* bare m-HfO2(-111) surface, one impact of a neutral 50 eV Ar atom, normal incidence, impact parameters 0.83 Å to O (1.0 Å deep) and 1.46 Å to Hf (1.5 Å deep), slab at 0 K, depth measured from the topmost host atom, positive inward: r²SCAN molecular dynamics (remark: one trajectory, not a mean) potential energy change at 0.8 fs -0.03 eV, potential energy change at 5 fs 0.00 eV, potential energy change at 9.2 fs 0.46 eV, potential energy change at 13.4 fs 3.18 eV, potential energy change at 17.9 fs 11.32 eV, potential energy change at 23.4 fs 18.26 eV
* gallium phosphide, B on the P site (B_P): r²SCAN with HSE06 band edges (remark: a further charge may be stable) max. stable charge state q 0.00 e, lowest stable charge state -2 e
* oxygen vacancy (V_O) close to the interface between amorphous Al2O3 and amorphous In3GaZn2O8, 1.7 Å into the amorphous In3GaZn2O8 from interface 2, total charge 0, reaction: the O vacancy + H2 → 2 H on its cations: HISS + transition-state theory with a kT/h prefactor (remark: one path at one site in one model; an end point may not be fully relaxed; not checked against measurements) log10 of the ZPE-corrected forward rate constant in s⁻¹ at 125 °C 1.2, log10 of the ZPE-corrected forward rate constant in s⁻¹ at 400 °C 6.2, log10 of the ZPE-corrected reverse rate constant in s⁻¹ at 125 °C -1.9, log10 of the ZPE-corrected reverse rate constant in s⁻¹ at 400 °C 4.4
* silicon, vacancy–vacancy complex (Vac_Si–Vac_Si), total spin moment of 1 μB in the -1 charge state and 0 μB in the -2 charge state: DFT-r2SCAN (remark: the spin is unsure; may be a broken-symmetry spin state; this method missed its lab check) trap level E_t − E_v (−1/−2) 0.70 eV, trap depth E_c − E_t (−1/−2) 0.07 eV
* isolated Na⁰–Cd⁰ atom pair, b = 0 trajectory on the lowest electronic state found, as a function of relative translational energy: scalar-relativistic r²SCAN (remark: not checked against measurements) closest-approach distance at 1 eV 2.237 Å, closest-approach distance at 3 eV 1.921 Å, closest-approach distance at 10 eV 1.559 Å, closest-approach distance at 30 eV 1.269 Å, closest-approach distance at 100 eV 0.990 Å, closest-approach distance at 300 eV 0.735 Å
* fragmentation of surface-bound Mo(HBr)(NH)Br2 into surface-bound Mo(NH)Br2 and HBr on the (001) face of beta-Mo2N terminated by molybdenum and nitrogen: optB88-vdW//rev-vdW-DF2 (remark: the same calculation in rev-vdW-DF2 missed its lab check; the saddle has no imaginary mode on a rigid slab) reaction barrier measured from the adsorbed reactant 0.20 eV
* gaseous [La(OSiMe3)3]2: PBE0-D3(BJ) magnitude of the dipole moment 0.09 D, orbital energy of the HOMO -7.36 eV, calculated energy difference between the LUMO and the HOMO 6.58 eV, ZPE 1807.2 kJ/mol, S⦵(298 K) 1344 J/(mol K), harmonic frequency of the strongest IR band 936 cm⁻¹
* Ga2O3 (amorphous), one He atom, static geometry at the minimum-energy site of one simulation cell, centre 2.3 Å from the closest atom of the guest-free glass, closest contact He···O = 2.38 Å: r²SCAN+rVV10 (remark: a learned potential made the glass) harmonic vibrational frequency of the guest's highest mode with the glass atoms frozen 410 cm⁻¹, harmonic vibrational frequency of the guest's 2nd highest mode with the glass atoms frozen 270 cm⁻¹, ω_harm of the guest (3rd highest mode, fixed host) 180 cm⁻¹
* an isolated pair of neutral Br and Ba atoms, lowest electronic state found, relative to the separate atoms: scalar-relativistic PBE0 (remark: not checked against measurements) potential energy of interaction with the atoms 2.2 Å apart -1.109 eV, potential energy of interaction with the atoms 2.4 Å apart -3.158 eV
* amorphous InZnO_x (In/Zn = 1/5), O atom (neighbours Zn at 1.95 Å (which has 4 O), Zn at 1.98 Å (4 O), Zn at 2.02 Å (4 O), Zn at 2.03 Å (4 O); 2.31 Å from the defect) at interstitial H (charge 0; as H on metal; nearest metals Zn at 1.7 Å, Zn at 1.7 Å, Zn at 2.4 Å, Zn at 2.7 Å and Zn at 2.8 Å): LAK on r²SCAN geometries (remark: a learned potential made the glass; this form is never the stable one in HSE06) l = 0 component of the spin population in the atom's PAW augmentation sphere 0.006 electrons, p spin population ρ_p inside the atom's PAW sphere 0.149 electrons
* α-quartz silica, C on the O site (C_O), net spin moment: 1 μB for charge +1, 2 μB for charge 0, metastable defect configuration for charge 0: DFT-HSE06 (remark: one charge is never the lowest (negative U); such energies were too low in their lab check) E_abs for electron photoemission to the conduction band from q = 0 (vertical) 5.30 eV, vertical PL energy, valence band hole captured by the defect at q = 0 2.52 eV
* bcc W Σ3 (111)[1-10] symmetric tilt grain boundary containing O solute, energetically preferred site, 0.70 nm² of boundary area per solute atom: DFT-r2SCAN shortest O-W distance from the solute 2.15 Å, Q_Bader(O solute) -1.28 e, V_Vor(O solute) 11.5 Å³
* Si dangling bond backed by two O and one Si near the SiO2/Si(110) interface, 1.4 Å into the amorphous SiO2 from interface 1, total charge +1, reaction: Si-H + H in a bond of the channel → bare Si + H2: DFT-HSE06 (remark: one path at one site in one model; this method missed its lab check) E_a (forward) 1.45 eV, reverse activation energy 1.24 eV, reaction energy, ΔE 0.22 eV
* surface reaction Al(C2H5)3* + Ti(CH3)Cl3* → Al(C2H5)3Cl* + Ti(CH3)Cl2* on the Al-terminated γ-TiAl(110) surface: harmonic transition-state theory on r²SCAN+rVV10//rev-vdW-DF2 (remark: the same calculation in rev-vdW-DF2 missed its lab check on barriers; the energy of spin polarization is rev-vdW-DF2's; the saddle is only one stage's, and another may be higher; DFT didn't follow the whole path; the slab's lower magnetic state isn't used) log10 of the reverse rate constant in s⁻¹ at 300 °C, per site at unit coverages 10.4
* the gas-phase reaction WO2HF → WO2 + HF: ωB97M-V//PBE0-D3(BJ) (remark: not checked against measurements; spin-contaminated) reaction enthalpy change, ΔH_rxn (298 K) 375.1 kJ/mol, ΔG_rxn at 298 K and 1 bar 334 kJ/mol, ΔG_rxn at 500 K and 1 bar 306 kJ/mol, ΔG_rxn at 700 K and 1 bar 279 kJ/mol
* gas-phase dissociative ionization e⁻ + Ni(C2Me2)(CO)2 → Ni(CO)2⁺ + MeC≡CMe + 2 e⁻, C2Me2: 2-butyne: B2GP-PLYP-D3(BJ)//ωB97X-D3(BJ) (remark: not checked against measurements) thermodynamic energy threshold E_thr at 0 K 10.68 eV
* bare β-Si3N4(0001), Hf atom (in C9H24HfN3; bonded to 3 N, H and 2 C, and to N of the surface) of the adsorbed product of the step Hf(NEtMe)4 → Hf(NEtMe)3* + NEtMe*, coverage 0.67 per nm²: r²SCAN on r²SCAN+rVV10 geometries (remark: the surface is metastable, as it has a lower form; the product may have lower forms) Q_Bader of Hf (ground state) 2.31 e
* regular O atom near the interface of amorphous Al2O3 on ZnO(11-20), 5.3 Å into the amorphous Al2O3 from interface 1, total charge +1, reaction: O-H → H on another O, sought towards the channel's middle: r²SCAN + harmonic transition-state theory (remark: one path at one site in one model; may include a change elsewhere in the stack; only H's modes are counted; no tunnelling; not checked against measurements) forward H/D kinetic isotope effect at 125 °C 3.9, forward H/D kinetic isotope effect at 400 °C 2.5, reverse H/D kinetic isotope effect at 125 °C 3.8, reverse H/D kinetic isotope effect at 400 °C 2.4
* gas-phase reaction AlH2I → AlI + H2: rev-vdW-DF2//PBE0-D3(BJ) (remark: the same calculation in ωB97M-V missed its lab check on main-group barriers) activation enthalpy at 298 K (one step) 260.9 kJ/mol
* bare (0001) surface of α-Al2O3, ordered monolayer of the phosphonic acid C11H25O3P (R-PO(OH)2 → RPO3H* + H*, R = undecyl, H* on a surface anion), 5.11 molecules/nm², 1 per cell: rev-vdW-DF2 (remark: this kind of calculation missed its lab check; such changes were mostly too negative; protons moved, so the layer isn't quite the equation's product; includes a rearrangement of the surface) coating-induced vacuum level shift without band bending -0.14 eV
* amorphous In-Ga-Zn oxide (In:Ga:Zn = 5:1:3), In atom (bonded to 6 O; 3.76 Å from the defect) at interstitial H (charge -1; as H on metal; nearest metals Zn at 1.7 Å, Zn at 1.8 Å, Zn at 1.9 Å, In at 3.3 Å and In at 3.3 Å): LAK on r²SCAN geometries (remark: such values missed their lab check, which had only other elements; a learned potential made the glass; usually not the lowest form at this charge) ¹¹⁵In quadrupolar coupling constant C_Q -167 MHz
* SiBrCl2(ads) → SiBrCl(ads) + Cl(ads) on Si-terminated tetragonal MoSi2(112): r²SCAN+rVV10//rev-vdW-DF2 (remark: not checked against measurements) surface reaction energy ΔE, each adsorbate in its own cell -0.37 eV
* O vacancy near the interface of SiO2 on Si0.5Ge0.5(001) strained to Si, 0.9 Å into the Si0.5Ge0.5 from interface 1, total charge 0, reaction: Si-Si + H2 → Si-H + H-Si: r²SCAN + transition-state theory with a kT/h prefactor (remark: one path at one site in one model; not checked against measurements) log10 of the ZPE-corrected reverse rate constant in s⁻¹ at 125 °C -12.0, log10 of the ZPE-corrected reverse rate constant in s⁻¹ at 400 °C -1.6
* gas-phase dissociative electron attachment e⁻ + HfEtCl2 → HfEtCl + Cl⁻: CCSD(T)//ωB97X-D3(BJ) (remark: not checked against measurements; the spin-orbit correction may lower a closed shell slightly too much) thermodynamic energy threshold E_thr at 0 K 1.53 eV
* clean Ir(111) surface, Cl atom (in Cl2Ga; bonded to Ga, and to Ir of the surface) of reacted GaCl3 (split into Cl2Ga (on Ir) and Cl (on Ir)), adsorbed at an areal density of 0.98/nm²: RPBE ΔSCF on r²SCAN+rVV10 geometries (remark: its lab check passed, but had no case like this; other products may be lower) Cl 2p3/2 XPS peak position on a Fermi-referenced binding-energy scale calibrated with one measured line 198.04 eV
* a-InGaZnO (In:Ga:Zn = 2:3:1), In atom (neighbours O at 2.06, 2.13, 2.14, 2.19, 2.26 and 2.53 Å; nearest metal Ga at 3.07 Å; 4.97 Å from the defect) at an O vacancy holding one H (charge 0; as H on metal; the missing O was bonded to 2 In and 2 Ga; nearest metals In at 1.7 Å, Zn at 1.8 Å, Ga at 2.2 Å, Ga at 3.2 Å and Ga at 3.6 Å): LAK on r²SCAN geometries (remark: not checked against measurements; a learned potential made the glass; it may ionize in a larger cell; the isotropic part lacks core polarization; this form is never the stable one in HSE06) A_iso(¹¹⁵In) 84.0 MHz, smallest-magnitude principal value of the ¹¹⁵In hyperfine tensor 82.0 MHz, principal ¹¹⁵In hyperfine coupling constant of intermediate magnitude 83.0 MHz, largest-magnitude eigenvalue of the In-115 hyperfine matrix 87.0 MHz
* NiSi (Pnma), MnP-type structure, axes b < a < c, in tension along [110], other stresses relaxed: DFT-r2SCAN (remark: the structure may change to another form before the highest stress) Ni-Si bond length (most elongated bond of this type) under a tensile strain of 12.8% 2.715 Å, Ni-Si bond length (most elongated bond of this type) under a tensile strain of 13.1% 2.726 Å, Ni-Si bond length (most elongated bond of this type) under a tensile strain of 13.8% 2.752 Å, Ni-Si bond length (most elongated bond of this type) under a tensile strain of 15% 2.805 Å, Ni-Si bond length (most elongated bond of this type) under a tensile strain of 17.5% 2.923 Å
* monoclinic ZrO2 (P21/c), in-plane lattice fixed to the polar phase's (111) plane at +2% biaxial strain, most stable orientation of this phase: r²SCAN+rVV10 average Z*_Born(Zr) 5.32 e, average Z*_Born(O) -2.66 e
* Al3Ru2 (I4/mmm), atomic site-swapping disorder, long-range order parameter S = 0.00, with 1 fully ordered and 0 fully disordered: DFT-PBEsol (remark: the lattice partly rebuilt itself on relaxing; a cell changed shape, which a film might not allow) atomic RMSD from ideal lattice sites 0.43 Å, largest principal strain against the perfect crystal at equal volume (in any cell, uncertain by up to 2 points) 5.7 %
* low-density non-crystalline InGaZnO4 (mass density 5.24 g/cm³), Ga atom (bonded to 4 O at 1.79 to 1.91 Å), no defects, quench #7: r²SCAN with semicore states (remark: such values missed their lab check; a learned potential made the glass) ⁷¹Ga NMR quadrupolar coupling parameter C_Q -25.7 MHz
* isolated Se⁰–W⁰ atom pair, most stable electronic state found, plus sign indicates excess positive charge on the W side: scalar-relativistic r²SCAN electric dipole moment μ(r = 1.4 Å) -0.20 D, electric dipole moment μ(r = 1.5 Å) 0.26 D, electric dipole moment μ(r = 1.6 Å) 0.58 D, electric dipole moment μ(r = 1.8 Å) 1.05 D, electric dipole moment μ(r = 2 Å) 1.51 D, electric dipole moment μ(r = 2.2 Å) 3.28 D
* bare C54-TiSi2(001), surface Ti atom (bonded to 8 Si, and to Xe of the adsorbate; 0.1 Å below the adsorbate-free surface's top heavy atom) beside reacted XeF2 (split into Xe (on Ti) and 2 × F (on Ti)), coverage 0.64 per nm²: r²SCAN on r²SCAN+rVV10 geometries (remark: the thin slab distorts; the surface is metastable, as it has a lower form; other products may be lower) Q_Bader of Ti (ground state) 1.20 e, Bader atomic charge q(Ti) in the core-hole final state, hole charge counted 0.80 e